Calculated properties

Sigma-3 (22-1)/(001)[1-10] asymmetric tilt grain boundary in face-centered cubic Al / DFT (PBEsol) (remark: not checked against measurements) / work of separation, W<sub>sep</sub> 1.82 J/m²
the Σ3 (110) twist grain boundary in CsCl-type RuAl / RPBE (remark: not checked against measurements) / work of separation, W<sub>sep</sub> 3.54 J/m²
the (118)[1-10] symmetric tilt grain boundary in C11b WSi2 / r2SCAN meta-GGA (remark: not checked against measurements) / work of separation, W<sub>sep</sub> 3.17 J/m²
interlayer of chlorine (8.2 atoms/nm²) sandwiched between the Al-terminated and Al<sub>2</sub>-terminated (110) surfaces of θ-phase CuAl<sub>2</sub>, lower layer first, close-packed rows parallel / RPBE (remark: the same calculation in r2SCAN missed its lab check; an idealized interface; a small or negative work is unsure) / W<sub>sep</sub> (weakest cleavage plane) -0.03 J/m²
the Σ3 (111)[1-10] symmetric tilt grain boundary in CsCl-type IrAl / RPBE (remark: not checked against measurements) / work of separation, W<sub>sep</sub> 2.93 J/m²
(22-41) TB in WC-type MoP / r2SCAN meta-GGA (remark: not checked against measurements) / work of separation, W<sub>sep</sub> 3.15 J/m²
[1-10] symmetric tilt grain boundary Σ11(332) in fcc-Rh / r2SCAN meta-GGA (remark: not checked against measurements) / work of separation, W<sub>sep</sub> 3.72 J/m²
coincidence interface of Rh(111) with O-terminated α-quartz SiO2(0001), 13:4 lattice match, 13.9° rotation, strains of -1.5% and -1.5% in SiO<sub>2</sub> / DFT (PBEsol) (remark: the same calculation in r2SCAN missed its lab check; an idealized interface; the bare oxygen-rich face may have a lower form; its electronic or magnetic state is unsure; the clean interface may be only metastable) / separation energy of the interface, with interfacial atoms staying on their original sides 3.80 J/m²
hcp Ru(10-10) on both sides of 6.9 N atoms per nm², lower layer first, close-packed rows parallel / DFT (PBEsol) (remark: the same calculation in r2SCAN missed its lab check; an idealized interface) / W<sub>sep</sub> (weakest cleavage plane) 4.22 J/m²
Σ13 [001] STGB with a (320) boundary plane in FCC Ag / RPBE (remark: not checked against measurements) / work of separation, W<sub>sep</sub> 1.01 J/m²
the Σ11 (113)[1-10] symmetric tilt grain boundary in bcc Mo / r2SCAN meta-GGA (remark: not checked against measurements) / work of separation, W<sub>sep</sub> 4.60 J/m²
Σ75 (7-51)[11-2] symmetric tilt grain boundary in fcc Ir / r2SCAN meta-GGA (remark: not checked against measurements) / work of separation, W<sub>sep</sub> 4.67 J/m²
the Σ31 (7-32)[11-2] symmetric tilt grain boundary in bcc W / RPBE (remark: not checked against measurements) / work of separation, W<sub>sep</sub> 4.53 J/m²
Σ3 (111)[1-10] symmetric tilt grain boundary in rock-salt ZrN / r2SCAN meta-GGA (remark: not checked against measurements) / work of separation, W<sub>sep</sub> 5.50 J/m²
the Σ5 (001) twist grain boundary in rock-salt MgO / r2SCAN meta-GGA (remark: not checked against measurements; the cut leaves faces that lie above the crystal's plain ones) / work of separation, W<sub>sep</sub> 1.15 J/m²
(11-26)[1-100] STGB in hcp Ti / RPBE (remark: not checked against measurements; a lower structure may exist; may depend on the cell's size) / work of separation, W<sub>sep</sub> 3.21 J/m²
Σ13 (001) twist grain boundary in fcc Cu / r2SCAN meta-GGA (remark: not checked against measurements) / work of separation, W<sub>sep</sub> 2.76 J/m²
(10-16)[1-210] STGB in hcp Os / r2SCAN meta-GGA (remark: not checked against measurements) / work of separation, W<sub>sep</sub> 5.24 J/m²
the (11-20) twin boundary in WC-type TaN / DFT (PBEsol) (remark: not checked against measurements) / work of separation, W<sub>sep</sub> 6.02 J/m²
Σ3 (112)[1-10] symmetric tilt grain boundary in diamond-cubic Ge / HSE06 hybrid DFT (remark: not checked against measurements) / work of separation, W<sub>sep</sub> 1.98 J/m²
Σ17(223) symmetric tilt grain boundary with rotation axis [1-10] in bcc tantalum / DFT (PBEsol) (remark: not checked against measurements; may depend on the cell's size) / work of separation, W<sub>sep</sub> 4.81 J/m²
the Σ33 (225)[1-10] symmetric tilt grain boundary in rock-salt TiN / r2SCAN meta-GGA (remark: not checked against measurements) / work of separation, W<sub>sep</sub> 2.68 J/m²
L1_2 Al<sub>3</sub>Sc(111)/Cl/L1_2 Al<sub>3</sub>Sc(111) junction with 8.1 Cl atoms/nm², bottom to top, close-packed rows parallel, leads twinned / DFT (PBEsol) (remark: the same calculation in r2SCAN missed its lab check; an idealized interface; the parted faces rebuild; a lower structure may exist) / W<sub>sep</sub> (weakest cleavage plane) 0.31 J/m²
Σ83 (119)[1-10] symmetric tilt grain boundary in diamond-cubic Si / r2SCAN meta-GGA (remark: not checked against measurements; a lower structure may exist; may depend on the cell's size) / work of separation, W<sub>sep</sub> 2.48 J/m²
Σ29 (423)[11-2] symmetric tilt grain boundary in fluorite NiSi2 / r2SCAN meta-GGA (remark: not checked against measurements) / work of separation, W<sub>sep</sub> 1.59 J/m²
fluorite-type CoSi<sub>2</sub>(111)/Cl (11.4 nm⁻²)/CoSi<sub>2</sub>(111) junction with both leads Si-terminated, bottom to top, close-packed rows parallel, leads twinned / DFT (PBEsol) (remark: the same calculation in r2SCAN missed its lab check; an idealized interface; a small or negative work is unsure) / W<sub>sep</sub> (weakest cleavage plane) 0.06 J/m²
the Σ3 (111)[1-10] symmetric tilt grain boundary in bcc Fe / r2SCAN meta-GGA (remark: not checked against measurements; r2SCAN probably overstates its magnetism; a lower structure may exist) / work of separation, W<sub>sep</sub> 4.06 J/m²
C54-TiSi<sub>2</sub>(001)/Cl (11.9 nm⁻²)/C54-TiSi<sub>2</sub>(001) junction, close-packed rows parallel across the stack, lowermost layer listed first, axes a, b, c in order of increasing length / r2SCAN meta-GGA (remark: this method missed its lab check; an idealized interface; a lower structure may exist) / W<sub>sep</sub> (weakest cleavage plane) 0.26 J/m²
the (-111) twin boundary in monoclinic ZrO2 / r2SCAN meta-GGA (remark: not checked against measurements; may depend on the cell's size) / work of separation, W<sub>sep</sub> 1.47 J/m²
hcp Ru(0001) / 7.3 F atoms per nm² / CsCl-type NiAl(110) junction, listed bottom to top, 13:7 surface-cell match, strain ≤ 1.1%, close-packed rows parallel / RPBE (remark: the same calculation in r2SCAN missed its lab check; an idealized interface; the parted faces rebuild; a lower structure may exist) / W<sub>sep</sub> (weakest cleavage plane) 1.56 J/m²
Σ31 (7-32)[11-2] symmetric tilt grain boundary in CsCl-type NiAl / DFT (PBEsol) (remark: not checked against measurements; a lower structure may exist; the cut leaves faces that lie above the crystal's plain ones) / work of separation, W<sub>sep</sub> 3.73 J/m²
Σ19 [1-10] symmetric tilt grain boundary with (331) boundary planes in RhAl (CsCl structure) / DFT (PBEsol) (remark: not checked against measurements) / work of separation, W<sub>sep</sub> 3.02 J/m²